monoclinic LiTbP4O12 (lithium terbium tetraphosphate) (C2/c) / r2SCAN meta-GGA / stiffness matrix element C44 37.3 GPa / stiffness matrix element C55 38.8 GPa / stiffness matrix element C66 26.0 GPa / stiffness matrix element C15 11.0 GPa / stiffness matrix element C25 5.5 GPa / stiffness matrix element C35 15.0 GPa